Simulation summary

Within PBEsol on HSE06 geometries, Zn on In's site next to Zr on In's site in bixbyite In2O3 (Ia-3) (charge +1, spin 1/2, on the In site with 6 O at a mean 2.19 Å and the In site with 6 O at a mean 2.19 Å, about C1 symmetry, nucleus: In with 6 O at 2.12 to 2.26 Å, 2.26 Å from the atom with the most spin) (remark: the isotropic part lacks core polarization) is found to have an isotropic ¹¹⁵In hyperfine coupling a of -63.7 MHz and an axial ¹¹⁵In hyperfine coupling b (A∥ = a + 2b) of -1.99 MHz.
a free-standing (0001) film of 6 cation layers cut from wurtzite (P63mc) GaN (2×2 cell, with 1 × (NH2⁻ added on the positive face and H⁺ added on the negative face) per 35 Å² cell) was studied in r2SCAN+rVV10 (remark: not checked against measurements; without spin, though a triplet is lower in r2SCAN+rVV10; it may have no barrier to the lower form; only metastable), where its mean bond length in cation layer 1 (counted from the polarization's positive face) equals 1.960 Å, its mean bond length in cation layer 2 (counted from the polarization's positive face) equals 1.941 Å, its mean bond length in cation layer 3 (counted from the polarization's positive face) equals 1.943 Å, its mean bond length in cation layer 4 (counted from the polarization's positive face) equals 1.943 Å, its mean bond length in cation layer 5 (counted from the polarization's positive face) equals 1.939 Å and its mean bond length in cation layer 6 (counted from the polarization's positive face) equals 1.912 Å.